| Formula | Case | Functional | Remark | Smallest bond length d(Mo–C) [Å] | Longest Mo-C bond distance [Å] | d_min(Mo_ads–Pt_surf) [Å] | Longest adsorbate–surface Mo–Pt bond [Å] | Height above the topmost non-hydrogen atom of the adsorbate-free surface [Å] |
|---|---|---|---|---|---|---|---|---|
| bare Pt(111) slab | Mo atom (in C5MoO5; bonded to 5 C, and to 2 Pt of the surface) of the adsorbed product of the step Mo(CO)6 → Mo(CO)5* + CO*, surface coverage 0.94 nm⁻² | r²SCAN+rVV10 | the program warned about the relaxation's electronic state; the product may have lower forms | 2.04 | 2.14 | 2.60 | 2.65 | 2.1 |